DFT results

Formula & Case & Functional & Remark & Result \\
\hline
GaN (wurtzite), Hf content 12.5% of cation sites, compensating cation vacancies 4.17% of cation sites & stress-free, one quasi-random Ga40Hf6N48 cell, uniform polarization reversal through the layered hexagonal structure & PBEsol & not checked against measurements & energy barrier to polarisation reversal, ΔE$_{b}$ 290.7 meV per formula unit; energy of the switched state referenced to the as-built state, dopants staying on the same sites -0.4 meV per formula unit; P$_{sp}$ (half the switching charge along c) 121.1 μC/cm² \\
polar o-ZrO$_{2}$ with 3.12% of the cations replaced by Mg and 1.56% of the O sites left vacant as compensation & (111) film at 0% biaxial strain, one quasi-random Zr31MgO63 cell, uniform polarization reversal with oxygen crossing the cation planes, through Pbcm & r2SCAN & not checked against measurements & energy barrier to polarisation reversal, ΔE$_{b}$ 138.2 meV per formula unit; energy of the switched state referenced to the as-built state, dopants staying on the same sites 0.0 meV per formula unit; P$_{sp}$ (half the switching charge along c) 67.0 μC/cm² \\
Sc-doped wurtzite GaN with Sc on 25% of cation sites & (0001) film at +3% biaxial strain, one quasi-random Ga36Sc12N48 cell, uniform polarization reversal through the layered hexagonal structure & LDA & not checked against measurements & energy barrier to polarisation reversal, ΔE$_{b}$ 224.3 meV per formula unit; energy of the switched state referenced to the as-built state, dopants staying on the same sites 2.6 meV per formula unit \\
wurtzite AlN alloyed with Ca and Si at 12.5% and 12.5% of the cation sites, respectively & stress-free, one quasi-random Al36Ca6Si6N48 cell, lowest unconstrained path found for polarization reversal in 48 formula units & r2SCAN+rVV10 & not checked against measurements & energy barrier to polarisation reversal, ΔE$_{b}$ 68.7 meV per formula unit \\
polar o-ZrO$_{2}$ with 6.25% of the cations replaced by Gd and 1.56% of the O sites left vacant as compensation & (001) film at -2% biaxial strain, one quasi-random Zr30Gd2O63 cell, uniform polarization reversal through the tetragonal structure & r2SCAN+rVV10 & not checked against measurements & energy barrier to polarisation reversal, ΔE$_{b}$ 30.9 meV per formula unit; energy of the switched state referenced to the as-built state, dopants staying on the same sites 20.4 meV per formula unit; P$_{sp}$ (half the switching charge along c) 52.3 μC/cm² \\
polar orthorhombic (Pca21) Hf0.5Zr0.5O2 with Al on 6.25% of the cation sites and compensating vacancies on 1.56% of the O sites & (001) film at -3% biaxial strain, one quasi-random Hf15Zr15Al2O63 cell, uniform polarization reversal with the polar and spacer layers swapping roles & r2SCAN+rVV10 & not checked against measurements & energy barrier to polarisation reversal, ΔE$_{b}$ 54.4 meV per formula unit; energy of the switched state referenced to the as-built state, dopants staying on the same sites 36.5 meV per formula unit; P$_{sp}$ (half the switching charge along c) 52.7 μC/cm² \\
Sc-doped wurtzite AlN with Sc on 33.3% of cation sites & (0001) film at +3% biaxial strain, one quasi-random Al32Sc16N48 cell, uniform polarization reversal through the layered hexagonal structure & PBEsol & not checked against measurements & energy barrier to polarisation reversal, ΔE$_{b}$ 34.0 meV per formula unit; energy of the switched state referenced to the as-built state, dopants staying on the same sites 1.2 meV per formula unit \\
Hf$_{0.5}$Zr$_{0.5}$O$_{2}$:Sn (Pca2₁, Sn on 18.8% of cation sites) & stress-free, one quasi-random Hf13Zr13Sn6O64 cell, uniform polarization reversal with oxygen crossing the cation planes, through Pbcm & PBEsol & not checked against measurements & energy barrier to polarisation reversal, ΔE$_{b}$ 149.3 meV per formula unit; energy of the switched state referenced to the as-built state, dopants staying on the same sites 2.0 meV per formula unit; P$_{sp}$ (half the switching charge along c) 73.5 μC/cm² \\